{"formula": "amorphous Ga-Zn oxide (Ga:Zn = 2:1)", "case": "O atom (neighbours Ga at 1.85 Å (which has 4 O), Zn at 1.91 Å (5 O), Zn at 1.96 Å (4 O); 2.95 Å from the defect) at interstitial H (charge -1; as H on metal; nearest metals Ga at 1.7 Å, Zn at 1.8 Å, Ga at 2.2 Å, Zn at 3.0 Å and Ga at 3.1 Å)", "xc": "r²SCAN", "remark": "not checked against measurements; a learned potential made the glass; usually not the lowest form at this charge; without the cell's charged background, about 0.2 eV higher per unit of positive charge; with the core hole its sign may differ", "initial-state O 1s core-level binding energy shift relative to the O average in the defect-free film [eV]": -0.61, "initial-state chemical shift of the O 1s XPS binding energy from the same atom's defect-free value [eV]": -0.44}